Task: estimate the HSE06 on r2SCAN geometries result for an O atom (bonded to 2 In, 1 Ga and 1 Zn; 3.39 Å from the defect) at an O vacancy (charge +2; the missing O was bonded to 3 In and 1 Zn; nearest metals In at 2.3 Å, In at 2.3 Å, In at 2.4 Å, Zn at 2.8 Å and Zn at 3.3 Å) in amorphous indium gallium zinc oxide with an atomic ratio of In:Ga:Zn = 2:1:3 (remark: such values missed their lab check; a learned potential made the glass).
Answer: C_Q(¹⁷O) -1.35 MHz

Q: What does LAK on r2SCAN geometries give for an O atom (bonded to 3 In; 2.37 Å from the defect) at an O vacancy holding two H (charge +2; as one H on metal and a hydroxyl; the missing O was bonded to 3 In; nearest metals In at 1.9 Å, In at 2.2 Å, In at 2.7 Å, In at 3.1 Å and In at 3.3 Å) in amorphous indium-zinc oxide (5:1 In:Zn) (remark: such values missed their lab check; a learned potential made the glass)?
A: The C_Q(¹⁷O) is 4.25 MHz.

Q: What does r2SCAN give for an O atom (bonded to 3 Ga; 3.24 Å from the defect) at an O vacancy holding one H (charge -1; as H on metal; the missing O was bonded to 3 Ga; nearest metals Ga at 1.9 Å, Ga at 1.9 Å, Ga at 2.0 Å, Ga at 2.6 Å and Ga at 3.2 Å) in amorphous Ga2O3 (remark: such values missed their lab check; a learned potential made the glass; metals trap two of the electrons)?
A: The C_Q(¹⁷O) is 5.77 MHz and the asymmetry parameter η of the electric field gradient tensor is 0.71.

Q: What does LAK on r2SCAN geometries give for an O atom (bonded to 3 In at 2.07 to 2.22 Å) in amorphous In2O3 (sample 7, generated by quenching, no defect introduced) (remark: such values missed their lab check; a learned potential made the glass)?
A: The C_Q(¹⁷O) is 4.97 MHz.

Task: estimate the r2SCAN result for an O atom (bonded to 1 In and 2 Ga; 3.99 Å from the defect) at an O vacancy with one H 3.7 Å away (charge -1; as H on metal; the missing O was bonded to 1 In and 2 Ga; the metals nearest to the vacant site are In at 1.5 Å, In at 2.0 Å, In at 2.4 Å, In at 3.3 Å and Ga at 3.3 Å) in amorphous indium-gallium oxide (1:1 In:Ga) (remark: such values missed their lab check; a learned potential made the glass; it may ionize in a larger cell; metals trap two of the electrons, and in HSE06 such forms are almost never as stable as charge +1).
Answer: C_Q(¹⁷O) 3.49 MHz and asymmetry parameter η of the electric field gradient tensor 0.25

Q: What does HSE06 on r2SCAN geometries give for an O atom (bonded to 2 Ga and 1 Zn; 2.71 Å from the defect) at an O vacancy holding two H (charge +2; as one H on metal and a hydroxyl; the missing O was bonded to 1 Ga and 3 Zn; nearest metals Ga at 1.7 Å, Zn at 2.1 Å, Zn at 2.3 Å, Zn at 2.9 Å and Ga at 3.4 Å) in amorphous Ga-Zn oxide (Ga:Zn = 1:2) (remark: such values missed their lab check; a learned potential made the glass)?
A: The C_Q(¹⁷O) is 5.57 MHz.

Q: What does r2SCAN give for an O atom (bonded to 2 In and 2 Zn; 3.41 Å from the defect) at an O vacancy (charge 0; the missing O was bonded to 2 In and 2 Zn; nearest metals In at 1.6 Å, In at 1.9 Å, Zn at 2.3 Å, Zn at 2.7 Å and Zn at 2.9 Å) in amorphous indium gallium zinc oxide with an atomic ratio of In:Ga:Zn = 5:1:6 (remark: such values missed their lab check; a learned potential made the glass)?
A: The C_Q(¹⁷O) is 2.01 MHz and the asymmetry parameter η of the electric field gradient tensor is 0.45.

Task: estimate the HSE06 on r2SCAN geometries result for an O atom (bonded to 4 In; 2.58 Å from the defect) at an O vacancy holding one H (charge +1; as H on metal; the missing O was bonded to 4 In; nearest metals In at 2.1 Å, In at 2.2 Å, In at 2.3 Å, In at 2.8 Å and In at 3.8 Å) in amorphous indium gallium zinc oxide with an atomic ratio of In:Ga:Zn = 4:1:1 (remark: such values missed their lab check; a learned potential made the glass).
Answer: C_Q(¹⁷O) 1.01 MHz

Q: What does HSE06 on r2SCAN geometries give for an O atom (bonded to 1 In and 2 Ga; 2.81 Å from the defect) at interstitial H (charge +1; as a hydroxyl; nearest metals Ga at 2.3 Å, In at 2.7 Å, Ga at 3.1 Å, In at 3.3 Å and Ga at 3.3 Å) in amorphous indium-gallium oxide (1:2 In:Ga) (remark: such values missed their lab check; a learned potential made the glass)?
A: The C_Q(¹⁷O) is 5.91 MHz.

Task: estimate the r2SCAN result for an O atom (bonded to 4 Zn; 3.27 Å from the defect) at interstitial H (charge -1; as H on metal; nearest metals Zn at 1.7 Å, Zn at 1.8 Å, Zn at 2.2 Å, Zn at 2.7 Å and Zn at 2.7 Å) in amorphous indium-zinc oxide (1:5 In:Zn) (remark: such values missed their lab check; a learned potential made the glass; usually not the lowest form at this charge).
Answer: C_Q(¹⁷O) 2.61 MHz and asymmetry parameter η of the electric field gradient tensor 0.55

Q: What does LAK on r2SCAN geometries give for an O atom (bonded to 1 In and 3 Zn at 1.93 to 2.12 Å) in amorphous indium-zinc oxide (1:1 In:Zn) (sample 6, generated by quenching, no defect introduced) (remark: such values missed their lab check; a learned potential made the glass)?
A: The C_Q(¹⁷O) is -2.48 MHz.

Task: estimate the LAK on r2SCAN geometries result for an O atom (bonded to 1 In and 2 Zn at 1.92 to 2.17 Å) in amorphous indium-zinc oxide (2:1 In:Zn) (sample 3, generated by quenching, no defect introduced) (remark: such values missed their lab check; a learned potential made the glass).
Answer: C_Q(¹⁷O) -1.91 MHz

Task: estimate the HSE06 on r2SCAN geometries result for an O atom (bonded to 1 In, 1 Ga and 2 Zn; 3.93 Å from the defect) at interstitial H (charge -1; as a hydroxyl; nearest metals Ga at 2.3 Å, Zn at 2.4 Å, In at 2.7 Å, Zn at 2.8 Å and In at 2.9 Å) in amorphous In-Ga-Zn oxide (In:Ga:Zn = 5:1:3) (remark: such values missed their lab check; a learned potential made the glass; it may ionize in a larger cell; metals trap two of the electrons, and in HSE06 such forms are almost never as stable as charge +1; includes a lasting rearrangement of the glass).
Answer: C_Q(¹⁷O) -1.66 MHz

Task: estimate the r2SCAN result for an O atom (bonded to 1 Ga and 2 Zn; to 1 Ga and 3 Zn without the defect; 1.69 Å from the defect) at interstitial H (charge +1; as a hydroxyl; nearest metals Zn at 2.2 Å, Ga at 2.3 Å, Zn at 2.4 Å, Zn at 2.6 Å and Ga at 2.6 Å) in amorphous gallium-zinc oxide (1:1 Ga:Zn) (remark: such values missed their lab check; a learned potential made the glass).
Answer: C_Q(¹⁷O) -3.38 MHz and asymmetry parameter η of the electric field gradient tensor 0.84

Q: What does LAK on r2SCAN geometries give for an O atom (bonded to 3 Ga; 2.69 Å from the defect) at an O vacancy holding two H (charge 0; as two H on metals; the missing O was bonded to 1 In and 2 Ga; nearest metals Ga at 2.0 Å, In at 2.0 Å, Ga at 2.4 Å, Ga at 3.0 Å and Ga at 3.2 Å) in amorphous indium-gallium oxide (1:5 In:Ga) (remark: such values missed their lab check; a learned potential made the glass)?
A: The C_Q(¹⁷O) is 5.14 MHz.

Task: estimate the HSE06 on r2SCAN geometries result for an O atom (neighbours Ga at 1.96 Å (which has 4 O), Zn at 1.97 Å (4 O), Zn at 2.14 Å (4 O), Zn at 2.14 Å (4 O); 1.78 Å from the defect) at an O vacancy (charge +2; the missing O was bonded to 1 Ga and 3 Zn; nearest metals Ga at 1.8 Å, Zn at 2.0 Å, Zn at 2.3 Å, Zn at 2.5 Å and Ga at 2.9 Å) in amorphous indium gallium zinc oxide with an atomic ratio of In:Ga:Zn = 1:1:4 (remark: such values missed their lab check; a learned potential made the glass).
Answer: C_Q(¹⁷O) -4.30 MHz and asymmetry parameter η of the electric field gradient tensor 0.63